Calculated properties

AgCuInF6 (C2/c) was studied in r²SCAN, where its energy separation to the next valence band of the same spin equals 0.07 eV.
Within r2SCAN+U, AgCoF4 (Cmmm) is found to have an energy separation to the next valence band of the same spin of 0.02 eV.
GdFeO3 (Pnma, #62) was studied in r2SCAN+U, where its energy separation to the next valence band of the same spin equals 0.00 eV.
Within r²SCAN, RbPuMo2O8 (P-3m1) is found to have an energy separation to the next valence band of the same spin of 0.13 eV.
Within r2SCAN+U+rVV10, K3Mn2I2Cl5 (I4/mmm, #139) is found to have an energy separation to the next valence band of the same spin of 0.00 eV.
Within r2SCAN+U+rVV10, Fr3NaMn2Cl8 (P-3m1, #164) is found to have an energy separation to the next valence band of the same spin of 0.00 eV.
Within r2SCAN+U, Tl2MgMnF6 (Fm-3m, #225) is found to have an energy separation to the next valence band of the same spin of 0.01 eV.
Within r2SCAN+U, Cs3FeO4 (Imm2, #44) is found to have an energy separation to the next valence band of the same spin of 0.89 eV.